DFT results

Crystal & Space group & System & Functional & Remark & Result & measured \\
\hline
orthorhombic sodium metatantalate & Pnma, No. 62 & - & DD-PBE0 on r2SCAN+rVV10 geometries & - & computed band gap 4.50 eV & band gap 4.0 eV (orthorhombic perovskite) \\
amorphous indium-gallium oxide (1:1 In:Ga) & - & Ga atom (bonded to 4 O; 3.76 Å from the defect) at an O vacancy holding one H (charge +1; as H on metal; the missing O was bonded to 2 In and 2 Ga; nearest metals In at 2.2 Å, Ga at 2.4 Å, Ga at 2.4 Å, In at 2.8 Å and Ga at 3.4 Å) & DFT-r2SCAN & such values missed their lab check; a learned potential made the glass; the sign means little, as η is near 1 & quadrupole coupling C_Q of ⁷¹Ga 26.7 MHz; field-gradient asymmetry η 0.91 & - \\
a 5-atom Ru cluster on bare IrO2(110) & - & lowest heaped or upright form & r2SCAN+rVV10 & may include a change of the surface itself; the thin slab distorts & shortest Ru-Ru distance within the cluster 2.23 Å; shortest distance to a surface O atom 2.01 Å; net Bader charge on the cluster 2.03 e; net Hirshfeld spin moment on the cluster 1.1 μB; adhesion energy against the free cluster frozen in this shape (positive if bound) 12.78 eV & - \\
gas-phase addition reaction of MoOCl$_{3}$ with H$_{2}$O giving Mo(OH)$_{2}$Cl$_{3}$ & - & - & transition-state theory with Eckart tunneling on ωB97M-V//ωB97X-D3(BJ) & not checked against measurements; may be far slower at low pressure & log10 of the rate constant in cm³ molecule⁻¹ s⁻¹ (100 °C, high-pressure limit) -24.9; log10 of the rate constant in cm³ molecule⁻¹ s⁻¹ (200 °C, high-pressure limit) -22.7; log10 of the rate constant in cm³ molecule⁻¹ s⁻¹ (300 °C, high-pressure limit) -21.2; log10 of the rate constant in cm³ molecule⁻¹ s⁻¹ (400 °C, high-pressure limit) -20.1 & - \\
gas-phase protolysis Ni(tmeda)Cl2 + CH3OH → Ni(tmeda)(CH3O)Cl + HCl & - & tmeda: tetramethylethylenediamine & PW6B95-D3(BJ)//ωB97X-D3(BJ) & the same calculation in ωB97M-V missed its lab check on transition metals' reaction enthalpies & reaction enthalpy at 298 K 103.4 kJ/mol & - \\
Ge(110) surface with each topmost Ge atom bonded to one H atom & - & etch step (*Ge)(*GeH)2GeH + NH3(g) → (*Ge)(*GeH)GeH(NH2) + *GeH2 (NH3 breaking the Ge-Ge chain bond), 1.36 nm² cell & r2SCAN+rVV10 & - & change in the cell's outward dipole (at the transition state, from the surface before the step) 0.21 e Å; Hirshfeld charge of the reacting N atom (at the transition state) -0.21 e; Hirshfeld charge of the reacting H atom (at the transition state) 0.00 e; change in the cell's outward dipole (with the products adsorbed, from the surface before the step) -0.07 e Å & - \\
w-aluminium nitride & - & O$_{\mathrm{N}}$–H$_{\mathrm{i}}$ center, charge +1, spin 1/2, about Cs symmetry, nucleus: Al with 4 N at 1.88 to 1.90 Å, 3.96 Å from the atom with the most spin, mean of 2 alike & PBEsol on HSE06 geometries & this charge is never the stable one; the isotropic part lacks core polarization & isotropic ²⁷Al hyperfine coupling a 30.3 MHz; axial ²⁷Al hyperfine coupling b (A∥ = a + 2b) 3.28 MHz & - \\
SiO$_{2}$ (amorphous, 4.1 surface OH per nm²) & - & C atom (in C12H33HfN4; bonded to 3 H and N; C-N 1.48 Å) of reacted Hf(NEtMe)4 (turned into C12H33HfN4 (with H from the slab, on O)), coverage 0.69 per nm² & r2SCAN+rVV10 & one small patch, and a learned potential made the glass; the surface is metastable, as it has a lower form; other products may be lower & bond length C-H 1.09 Å; height above the adsorbate-free surface's top heavy atom -1.5 Å & - \\
c-elemental silicon & - & Ge$_{\mathrm{Si}}$–F$_{\mathrm{i}}$ center, charge +1, C1 but nearly Cs symmetry, local vibrational mode: the only one, an asymmetric Si-F-Si stretch & PBEsol at r2SCAN's lattice & - & harmonic wavenumber (64-site cell, one k-point) 560 cm-1 & - \\
the product complex of the gas-phase ligand exchange IrCl(CO)3 + BH3 → IrH(CO)3 + BH2Cl & - & singlet & ωB97X-D3(BJ) & - & B-Cl distance (bond that the reaction forms) 1.82 Å; B-Cl Mayer bond order (bond that the reaction forms) 1.12 & - \\
SiO$_{2}$ on strained Si$_{0.75}$Ge$_{0.25}$(110) lattice-matched in plane to Si & - & Si atom (bonded to 1 H at 1.46 Å and 3 O at 1.60 to 1.63 Å; 4.3 Å into the amorphous SiO2 from the interface) in a stack & DFT-HSE06 & one small model of the interface & intrinsic-atomic-orbital (IAO) charge of Si (ground state) 1.58 e & - \\
gas-phase reaction Hf(vinyl)(NMe2)3 → Hf(NMe2)3 + vinyl & - & - & a collision-limit estimate on ωB97M(2)//PBE0-D3(BJ) & not checked against measurements & log10 of an upper bound on the high-pressure rate constant in s⁻¹ (200 °C) -23.0; log10 of an upper bound on the high-pressure rate constant in s⁻¹ (300 °C) -15.7; log10 of an upper bound on the high-pressure rate constant in s⁻¹ (400 °C) -10.6 & - \\
homogeneous gas-phase protolytic reaction between In(CH$_{3}$)$_{3}$ and HCl producing In(CH$_{3}$)$_{2}$Cl and CH$_{4}$ & - & - & ωB97M-V//ωB97X-D3(BJ) & this method missed its lab check on activation energies & activation enthalpy at 298 K (from separated reactants, singlet path) 10.6 kJ/mol & - \\
β-Si$_{3}$N$_{4}$(0001) surface with 6.0 NH$_{2}$ and 6.0 NH groups per nm² & - & O atom (in a molecule with no bond to the surface; bonded to H and C; donating an H bond to N) of intact adsorbed acetic acid, coverage 0.67 per nm² & PBEsol ΔSCF on r2SCAN+rVV10 geometries & its lab check passed, but had no case like this & core-level O 1s binding energy (from the vacuum level of the adsorbate-free surface, calibrated to one measured line) 536.76 eV & - \\
iridium & Fm$\bar{3}$m, No. 225 & randomly placed Al atoms on Ir sites, 2.9 per 100 lattice sites & LDA on PBEsol geometries & - & density of states at the Fermi level 0.87 states/(eV atom) & - \\
substitutional N at the O site in amorphous InGaZnO$_{4}$ quenched at 270 K/ps & - & charge +1, as N bonded to an O, with O bonded to Ga at 1.85 Å, Ga at 2.04 Å, and N bonded to Zn at 1.96 Å, Zn at 1.98 Å, Zn at 2.00 Å & DFT-r2SCAN & a learned potential made the glass & O-N bond length 1.511 Å; highest harmonic wavenumber of the defect's atoms, with the host held 799 cm-1; Bader charge of that O -0.92 e; Bader charge of that N -0.84 e & - \\
amorphous indium-gallium oxide (1:5 In:Ga) & - & O atom (bonded to 1 In and 2 Ga at 1.84 to 2.17 Å), defect-free, quenched sample 1 & HSE06 on r2SCAN geometries & such values missed their lab check; a learned potential made the glass & quadrupole coupling C_Q of ¹⁷O 5.89 MHz & - \\
α-gallium mononitride & - & As$_{\mathrm{N}}$–H$_{\mathrm{i}}$ center, charge +1, atom: As with 4 Ga at 2.27 to 2.28 Å, part of the defect & PBEsol ΔSCF on r2SCAN geometries & such values missed their lab check & core-level As 3d binding-energy shift (relative to As on Ga's site at charge +2) -3.98 eV & - \\
rutile tin(IV) oxide & P4$_{2}$/mnm, No. 136 & point defect In$_{\mathrm{Sn}}$, in its lowest form at each charge & HSEsol & not checked against measurements & relaxation volume (charge -1, Fermi level at the valence band top) 4.6 Å³; relaxation volume (charge -1, Fermi level at the conduction band bottom) -3.9 Å³; slope of the formation energy with tensile biaxial strain in the (001) plane (charge -1, Fermi level at the valence band top) -74 meV/%; slope of the formation energy with tensile strain under uniaxial stress along [100] (charge -1, Fermi level at the valence band top) -15 meV/% & - \\
a-HfO$_{2}$ with an OH site density of 6.7 sites/nm² & - & tetrakis(dimethylamido)hafnium adsorbed on a full inhibitor layer of (dimethylamino)trimethylsilane (bound by SiMe3(NMe2) + H* → SiC3H9* + C2H7N; 2.5 per nm²), 1.19 nm² cell, gas at 10 Pa & transition-state theory on r2SCAN+rVV10 & not checked against measurements; one patch of a glass that a learned potential made; with estimated vibrations & log10 of the equilibrium fractional coverage by the intact molecule, ignoring reactions (250 °C) -7.1 & - \\
dissociative ionization of gas-phase SnHBr$_{2}$ by electron impact to give SnBr$_{2}$⁺ + H + 2e⁻ & - & - & ωB97M-V//ωB97X-D3(BJ) & not checked against measurements & thermochemical threshold energy at 0 K 10.60 eV & - \\
bixbyite scandium sesquioxide & - & point defect Cl$_{\mathrm{O}}$ & DFT-HSE06 & this method missed its lab check & highest stable charge 1 e; lowest stable charge -1 e & - \\
SiF2I2* → SiFI2* + F* on the Si-terminated tetragonal MoSi2(112) surface & - & - & harmonic transition-state theory on rev-vdW-DF2 & this method missed its lab check on barriers & log10 of the forward rate constant in s⁻¹ (200 °C) 5.1; log10 of the forward rate constant in s⁻¹ (300 °C) 6.5; log10 of the forward rate constant in s⁻¹ (400 °C) 7.5; log10 of the backward rate constant in s⁻¹ (300 °C, per site at unit coverages) -5.3; log10 of the reaction probability per collision from the gas (300 °C) -6.1 & - \\
amorphous indium gallium zinc oxide with an atomic ratio of In:Ga:Zn = 5:1:6 & - & O atom (bonded to 4 Zn at 1.91 to 2.34 Å), defect-free, quenched sample 1 & HSE06 on r2SCAN geometries & such values missed their lab check; a learned potential made the glass & quadrupole coupling C_Q of ¹⁷O 4.79 MHz & - \\